1. clean (111) surface of rhodium, C atom (bonded to H, 2 C and Ru; C-C 1.45 to 1.46 Å, C-Ru 2.09 Å) of intact adsorbed Ru(EtCp)2, coverage 1.01 per nm²: r2SCAN+rVV10 (remark: partly dissociated, with a bond stretched by over 18%) bonded C–H distance 1.09 Å, height relative to the topmost heavy atom of the surface before adsorption 3.3 Å
2. CH3C(CH3)N_ads → CH3C(CH2)N_ads + H_ads on silicon-terminated TaSi2(10-12): r2SCAN+rVV10//rev-vdW-DF2 (remark: the same calculation in rev-vdW-DF2 missed its lab check) intrinsic activation energy of the surface step, from the adsorbed reactant 1.24 eV
3. (2×2)-O_fcc/Ir(111) at θ_O = 0.25, As atom (bonded to 3 H, and to Ir of the surface) of intact adsorbed AsH3, coverage 0.98 per nm²: RPBE ΔSCF on r2SCAN+rVV10 geometries (remark: its lab check passed, but had no case like this; its calibration, in a metal, may not carry over) As 3d5/2 XPS peak position on a Fermi-referenced binding-energy scale calibrated with one measured line 42.51 eV
4. N vacancy near the interface of pseudomorphic Al0.25Ga0.75N on GaN(0001), 4.1 Å into the Al0.25Ga0.75N from interface 2, the N face, (000-1), of GaN against Al0.25Ga0.75N, at a site bonded to 1 Al + 3 Ga: HSE06 (remark: one site in one model; one charge is only metastable; this method missed its lab check) thermodynamic charge transition level ε(0/-1) referenced to the GaN valence band maximum 3.26 eV, trap level (0/-1) below EC of GaN -0.05 eV, thermodynamic charge transition level ε(0/-1) referenced to the Al0.25Ga0.75N valence band maximum 3.51 eV, trap level (0/-1) below EC of Al0.25Ga0.75N 0.21 eV
5. interstitial H defect in the near-interface region of a HfO2/SiO2/Si0.75Ge0.25(001) stack with the Si0.75Ge0.25 strained to match Si, 0.6 Å into the amorphous SiO2 from interface 4, the lower (001) face of Si0.75Ge0.25 against SiO2, bonded to 2 Si at charge +1, bonded to 1 Si at charge -1: HSE06 (remark: one site in one model; a lower state of another sort isn't counted; its depth differs with its charge; this method missed its lab check) effective Hubbard correlation energy U of the defect at charge 0 0.71 eV
6. non-crystalline In2O3, O atom (bonded to 3 In; 3.72 Å from the defect) at interstitial H (charge -1; as a hydroxyl; nearest metals In at 2.9 Å, In at 2.9 Å, In at 2.9 Å, In at 3.0 Å and In at 3.0 Å): LAK on r2SCAN geometries (remark: such values missed their lab check; a learned potential made the glass; it may ionize in a larger cell; metals trap two of the electrons, and in HSE06 such forms are almost never as stable as charge +1; includes a lasting rearrangement of the glass) NQCC C_Q for ¹⁷O 5.47 MHz
7. Mo thermal ALD on Mo(110) with MoCl5 as the precursor and Zn(C2H5)2 as the co-reactant, doses: 10 Pa for 2 s then 100 Pa for 10 s, with 5 s purges: a mean-field microkinetic model on r2SCAN+rVV10//rev-vdW-DF2 (worse than guessing on published processes) (remark: this model missed its lab check; no growth of Mo, with solid C favoured; that may be false, as this functional puts deposition too far uphill) net Mo loading per cycle at T = 400 °C 0.00 atoms/nm²
8. zincblende Ge0.5Si0.5, Ru dopant on a Si site, ordered model, neutral: HSE06 (partly with r2SCAN force constants) + T-matrix and Boltzmann transport (remark: the same calculation in r2SCAN missed its lab check; from a small supercell, whose images affect the defect strongly; the real, disordered material conducts heat much less well) lattice thermal conductivity at room temperature for a defect concentration of 1 × 10¹⁷ cm⁻³ 132 W/(m K), phononic thermal conductivity at room temperature with 1 × 10¹⁸ defects per cubic centimeter 127 W/(m K), κ_lat(300 K) at a defect concentration of 1×10¹⁹ cm⁻³ 102 W/(m K), kph (300 K, defect conc. 1e20 cm⁻³) 55.6 W/(m K), κph (T = 300 K, n_def = 1 × 10²¹ cm⁻³) 21.6 W/(m K)
9. amorphous SiO2 with 4.1 F/nm², ligand transfer F* + HCl → Cl* + HF, which hands Cl to a top Si atom (originally bonded to 3 O and 1 F), 1.45 nm² cell: rev-vdW-DF2//r2SCAN+rVV10 (remark: not checked against measurements; one patch of a glass that a learned potential made) initial-state adsorption energy E_ads (negative values indicate binding) -0.25 eV, net reaction energy including product desorption, relative to the separated reactants 0.52 eV, E(adsorbed products) − E(separated reactants) 0.28 eV, reaction energy of the product desorption step 0.24 eV
10. monoclinic InGaZnO4 [P2/m, no. 10], Al dopant on a Ga site neighboring a H interstitial, Ga and Zn ordered in rows, charge +1, atom: O with 1 H at 0.97 Å, 1 Al at 1.86 Å and 2 Zn at 2.11 to 2.12 Å, 1.0 Å from the defect: r²SCAN ground-state Bader charge of O -1.41 e, change in O Bader charge relative to the perfect crystal -0.11 e
11. B2 YCd [Pm-3m, no. 221], r2SCAN structure: r2SCAN + spin-orbit coupling G/A (ballistic) across (001) 0.522 ×10¹⁵ S/m², G/A (ballistic) across (110) 0.585 ×10¹⁵ S/m², G/A (ballistic) across (111) 0.593 ×10¹⁵ S/m²
12. one Br atom filling a single Si vacancy 0.4 Å beneath the Sc-terminated (010) facet of ScSi, axes c < a < b, Br relaxes off the site: r2SCAN+rVV10 on rescaled rev-vdW-DF2 geometries (remark: the same calculation in rev-vdW-DF2 missed its lab check on pure metals) substitution energy of Br for Si (Br referenced to gas-phase HBr minus ½ H2, Si to solid Si) -1.48 eV, E_segr from a like site at 5.4 Å depth to this site (negative if exothermic) -2.95 eV
13. gaseous WClBr, name: bromochlorotungsten: ωB97M-V without VV10//ωB97X-D3(BJ) (remark: not checked against measurements; a ground state's spin is unsure) static isotropic electronic polarizability α_iso 12.1 Å3
14. In-Ga-Zn oxide (amorphous, 2:1:1 metal atomic ratio), Ga atom (bonded to 4 O; 2.80 Å from the defect) at interstitial H (charge -1; as H on metal; nearest metals In at 1.8 Å, In at 1.9 Å, Ga at 2.8 Å, In at 3.4 Å and Ga at 3.5 Å): HSE06 on r2SCAN geometries (remark: such values missed their lab check; a learned potential made the glass; usually not the lowest form at this charge) NQCC C_Q for Ga-71 18.9 MHz
15. cubic RhAl [Pm-3m, no. 221], free-standing (110) slab, 1.05 nm thick,, 5 atomic layers, with 8 N atoms/nm² adsorbed in an ordered layer on the top face: r²SCAN (remark: this method missed its lab check on elements' work functions; magnetic here, unlike the bulk, perhaps spuriously; the adsorbed layer is unstable against desorbing as molecules) (Φ_top + Φ_bottom)/2 5.47 eV
16. bare C54-phase TiSi2(001), reaction RuCp2 → C10H9Ru* + H* (by C-H scission, with further changes of bonds; RuCp2 = bis(cyclopentadienyl)ruthenium), 1.57 nm² cell: RPBE//r2SCAN+rVV10 (remark: r2SCAN+rVV10 missed its lab check on barriers; a higher saddle may lie on the way; includes a rearrangement of the surface; other bonds change too; the adsorbed molecule has a nearly broken bond; the slab has a lower form) activation barrier from the adsorbed state 0.36 eV
17. oxygen interstitial defect in amorphous In-Ga-Zn oxide of metal composition In:Ga:Zn = 1:1:2, at a site where it rests at charge 0 as a peroxide ion, with O bonded to Ga at 2.14 Å, Zn at 2.16 Å, In at 2.22 Å, and O bonded to Ga at 1.91 Å, Zn at 2.10 Å, Zn at 2.11 Å: HSE06 (remark: a learned potential made the glass; not checked against measurements, and a related check on crystals missed; a single hole may be bound too weakly; one site in one model) effective electron–electron correlation energy U -0.78 eV
18. otherwise bare Al0.5Ga0.5As(110), reaction CH3* + H* → CH4(g) (recombinative desorption) at two bonded surface atoms (Ga-CH3 and As-H), 1.36 nm² cell: r2SCAN+rVV10 (remark: not checked against measurements; one random arrangement of the alloy) reaction energy to the separated products -0.15 eV, reaction energy to the adsorbed products, before desorption -0.34 eV, E_des (product) 0.18 eV
19. In-Ga-Zn oxide (amorphous, 3:1:1 metal atomic ratio), In atom (bonded to 6 O; 2.99 Å from the defect) at interstitial H (charge -1; as H on metal; nearest metals Zn at 1.7 Å, In at 1.9 Å, In at 3.0 Å, In at 3.3 Å and Ga at 3.4 Å): HSE06 on r2SCAN geometries (remark: such values missed their lab check, which had only other elements; a learned potential made the glass; usually not the lowest form at this charge) ¹¹⁵In quadrupolar coupling constant C_Q -174 MHz
20. wurtzite Ga0.75Sc0.25N with Al on 50% of the cation sites, stress-free, one quasi-random Al24Sc12Ga12N48 cell, lowest unconstrained path found for polarization reversal in 48 formula units: r²SCAN (remark: not checked against measurements) polarization switching barrier 78.0 meV per formula unit
21. gaseous RuBr(CO)4, name: bromotetracarbonylruthenium: ωB97M-V without VV10//ωB97X-D3(BJ) μ 3.37 D
22. the reaction Ni(iPr-dad)2(g) + SiCl4(g) + 2 H2(g) → NiSi(s) + 2 CH3C(CH2)NH2(g) + 2 CH2CNH(g) + 3 C2H4(g) + 4 HCl(g), iPr-dad: 1,4-diisopropyl-1,4-diazabutadiene: r2SCAN+rVV10//rev-vdW-DF2 (remark: this method missed its lab check, putting depositions too far uphill) reaction energy without zero-point or thermal corrections 8.98 eV, reaction free energy ΔG(T = 200 °C, pi = 1 bar for each gas) 2.43 eV, reaction free energy ΔG(T = 300 °C, pi = 1 bar for each gas) 1.19 eV, reaction free energy ΔG(T = 400 °C, pi = 1 bar for each gas) -0.05 eV
23. fluorine-terminated Si(111) surface, reaction H(g) + F* → HF(g) (abstraction by a radical) at a surface Si atom, 1.15 nm² cell: RPBE//r2SCAN+rVV10 (remark: not checked against measurements) overall reaction energy, from separated reactants to separated products -0.48 eV
24. amorphous Al2O3 with 7.2 OH per nm², reaction O-H* + Ru(cymene)(chd) → O-Ru(chd)(cymene·H)* (Ru(cymene)(chd) = (1,3-cyclohexadiene)(p-cymene)ruthenium), 1.11 nm² cell: ωB97M-V//r2SCAN+rVV10 (remark: r2SCAN+rVV10 missed its lab check on barriers; a lower path may exist; an approximate top, which may be no true saddle; crowded by its periodic images; includes a surface proton's move; one patch of a glass that a learned potential made; the slab has a lower form) activation barrier from the adsorbed state 2.32 eV